Calculated properties

Formula & System & Functional & Remark & Binding energy offset of the aluminum 2p3/2 photoemission peak from the substrate's own peak [eV] \\
\hline
clean (0001) face of Al2O3 in the alpha phase & surface Al atom (bonded to 3 O and H; 0.4 Å above the adsorbate-free surface's top heavy atom) beside intact adsorbed SiH2I2, areal coverage of 0.73 per square nanometer & PBEsol ΔSCF on r2SCAN+rVV10 geometries & its lab check passed, but had no case like this; at best metastable, as a reacted form is lower & 0.52 \\